Simulation summary

With LAK on r2SCAN geometries, we obtain for an O atom (neighbours Zn at 1.86 Å (which has 4 O), Zn at 1.95 Å (4 O), In at 2.05 Å (5 O); 2.39 Å from the defect) at interstitial H (charge 0; as H on metal; nearest metals Zn at 1.8 Å, Ga at 3.1 Å, Zn at 3.2 Å, In at 3.2 Å and In at 3.3 Å) in amorphous InGaZnO4 of low density (5.24 g/cm³) (remark: a learned potential made the glass; this form is never the stable one in HSE06) an oxygen-17 isotropic hyperfine coupling (HFC) of -61.0 MHz, a smallest-magnitude principal component of the oxygen-17 hyperfine interaction of -34.0 MHz, a principal ¹⁷O hyperfine coupling constant of intermediate magnitude of -35.0 MHz and a principal value of A(¹⁷O) with the largest magnitude of -113 MHz.